Compound & Space group & Functional & Result & measured \\
\hline
Ag3SbS4 & Pmn21 & DFT (r2SCAN) & average electronic dielectric constant 7.95 & - \\
WTeSe & P-6m2, No. 187 & r²SCAN+rVV10 and r²SCAN & average electronic dielectric constant 13.53 & - \\
BaGeF6 & R-3m & DFT (r2SCAN) & average electronic dielectric constant 2.25 & - \\
half-Heusler PtTbSb & - & DFT (r2SCAN) & average electronic dielectric constant 17.86 & - \\
YOF & P21/c & DFT (r2SCAN) & average electronic dielectric constant 3.10; mean static relative permittivity εs 9.8; mean polar optical phonon energy 66 meV; mean phonon frequency 37 meV & - \\
NiCaO3 & P6_3mc, No. 186 & r²SCAN+U and r²SCAN & average electronic dielectric constant 5.83 & - \\
3R-MoSeS & R3m & DFT (r2SCAN) & average electronic dielectric constant 12.60; mean static relative permittivity εs 12.8; mean polar optical phonon energy 34 meV; mean phonon frequency 31 meV & - \\
Bi2Ge2S5 & P-3m1, No. 164 & r²SCAN+rVV10 and r²SCAN & average electronic dielectric constant 16.60 & - \\
HPC-Bi2O3 & - & DFT (r2SCAN) & average electronic dielectric constant 7.10 & - \\
ordered Hg0.5Zn0.5Te & I-42d, No. 122 & r²SCAN+rVV10 and r²SCAN & average electronic dielectric constant 10.34 & - \\
SrAs & P-6m2, No. 187 & r²SCAN+rVV10 and r²SCAN & average electronic dielectric constant 8.16 & - \\
Cu2HgSiTe3S & Cm & r²SCAN+rVV10 and r²SCAN & average electronic dielectric constant 12.22 & - \\
Bi3AsS6 & P21/m & r²SCAN+rVV10 and r²SCAN & average electronic dielectric constant 11.24 & - \\
Sn2Mg3O7 & Cmc2_1, No. 36 & DFT (r2SCAN) & average electronic dielectric constant 3.60 & - \\
Sn2Ru3Nb2 & R3m, No. 160 & DFT (r2SCAN) & average electronic dielectric constant 28.25 & - \\
Sr4Bi2O & I4/mmm & r²SCAN+rVV10 and r²SCAN & average electronic dielectric constant 8.12 & - \\
GeSi7 & P-43m & DFT (r2SCAN) & average electronic dielectric constant 12.04 & - \\
SrYSi4N7 & P63mc & DFT (r2SCAN) & average electronic dielectric constant 4.71 & - \\
ZnS & P3m1, No. 156 & DFT (r2SCAN) & average electronic dielectric constant 5.42 & ZnS (zincblende, F-43m): electronic permittivity 5.14 \\
Sn2Sr5P6 & Pbam, No. 55 & r²SCAN+rVV10 and r²SCAN & average electronic dielectric constant 8.57 & - \\
wolframite InTaO4 & P2/c & DFT (r2SCAN) & average electronic dielectric constant 4.50; mean static relative permittivity εs 16.5; mean polar optical phonon energy 75 meV; mean phonon frequency 46 meV & - \\
CuHg2BS4 & I-4 & DFT (r2SCAN) & average electronic dielectric constant 10.06 & - \\
ordered Cu2Cd0.5Zn0.5SnS4 & P-42m, No. 111 & DFT (r2SCAN) & average electronic dielectric constant 9.69 & - \\
GaBi3O6 & Cmc2_1, No. 36 & DFT (r2SCAN) & average electronic dielectric constant 5.62 & - \\